formula  space group  case  measured  method  remark  result
ZnCdCl₄  C2/m, No. 12  -  -  revPBE+D3(BJ)  doubtful: it includes the strain energy of another functional's geometry  enthalpy of formation -1.18 eV per atom
Al₂NiCo (110)  P4/mmm, No. 123  4.1 Å thin film  -  DFT (PBEsol)  doubtful: it includes the strain energy of another functional's geometry  surface energy γ 2.15 J m⁻²
GeSiO₄  P2₁/c, No. 14  neutral Ge vacancy (VGe), 36-atom simulation cell  -  r2SCAN meta-GGA  -  net magnetic moment of the simulation cell (spin only) 3.966 Bohr magnetons; maximum atom-resolved spin moment 0.502 Bohr magnetons
Ni₃CoRh  Imm2, No. 44  -  -  r2SCAN+rVV10  -  mean density of states in a window of roughly ±0.4 eV centred on EF 0.952 states/eV per atom; spin polarization ratio near the Fermi energy -61.48 %; maximum atom-resolved spin moment 2.010 Bohr magnetons
GaCuI₄  I4̄, No. 82  Ni incorporated on the Cu sublattice (NiCu), substituted fraction x = 1/5  -  HSEsol  doubtful  calculated largest Eg near the Fermi energy 2.407 eV
Al₆GaBP₈  P4̄2m, No. 111  neutral P vacancy (VP) (next to 1 B), 32-atom simulation cell  -  DFT (PBE)  -  maximum atom-resolved spin moment 0.114 Bohr magnetons
NiMg₃O₄  Pm3̄m, No. 221  -  -  DFT-LDA  not the ground state  net magnetization 0.00 μB per atom
dihafnium silicide  I4/mcm, No. 140  -  formation enthalpy -0.6505 eV/atom  PET-OMAD-S (machine-learned potential)  -  enthalpy of formation -0.80 eV per atom